At the r2SCAN+rVV10 level, a single Ru adatom on Ta(110) with Pt in a quarter of its top layer (remark: the added element's arrangement is assumed) shows an energy change on exchange with a top-layer atom of -0.311 eV.

At the PBEsol level, one Ru atom adsorbed on two Ni monolayers grown pseudomorphically on Cu(100) (remark: the added element's arrangement is assumed) shows an energy change on exchange with a top-layer atom of -0.518 eV.